compound; space group; method; result
C₁₄H₁₄N₂O₄Zn; P1̄, No. 2; r2SCAN+rVV10; "mean Bader charge (N) -1.33 e; mean Bader charge (H) 0.08 e; mean Bader charge (Zn) 1.38 e; mean Bader charge (C) 0.38 e; mean Bader charge (O) -1.28 e"
NdNi₂Sb₂ (neodymium nickel antimonide); P4/nmm, No. 129; r²SCAN; "mean Bader charge (Nd) 1.57 e; mean Bader charge (Ni) -0.43 e; mean Bader charge (Sb) -0.35 e"
Hg₂W₂O₇ (mercury tungsten oxide); P2/c, No. 13; r²SCAN; "mean Bader charge (Hg) 0.67 e; mean Bader charge (W) 3.11 e; mean Bader charge (O) -1.08 e"
ScFePd₆ intermetallic; P4/mmm, No. 123; r²SCAN; "mean Bader charge (Sc) 1.66 e; mean Bader charge (Fe) 0.84 e; mean Bader charge (Pd) -0.42 e"
Ba3Fe2RhO9; P63mc; r2SCAN+U; "mean Bader charge (Ba) 1.61 e; mean Bader charge (Fe) 1.88 e; mean Bader charge (Rh) 1.88 e; mean Bader charge (O) -1.16 e"
Sr₂CoPdO₆ (strontium cobalt palladium oxide); P1̄, No. 2; r2SCAN+U; "mean Bader charge (Sr) 1.63 e; mean Bader charge (Co) 1.75 e; mean Bader charge (Pd) 1.56 e; mean Bader charge (O) -1.10 e"
Y₃Ni₂Sn₂ intermetallic; Immm, No. 71; r²SCAN; "mean Bader charge (Y) 1.64 e; mean Bader charge (Ni) -0.97 e; mean Bader charge (Sn) -1.49 e"
Y₂Sc₃Ru₂ intermetallic; C2/m, No. 12; r²SCAN; "mean Bader charge (Y) 1.36 e; mean Bader charge (Sc) 1.05 e; mean Bader charge (Ru) -2.94 e"